Computed values

K2Li2HfTe4 [C2/m] by rev-vdW-DF2 (remark: doubtful: it includes the strain energy of another functional's geometry) => E_form -1.02 eV atom⁻¹
benzene chromium tricarbonyl [P2₁/m, no. 11], at 3 GPa by DD-RSH-CAM => theoretical smallest valence-to-conduction band gap at the same k-point 5.814 eV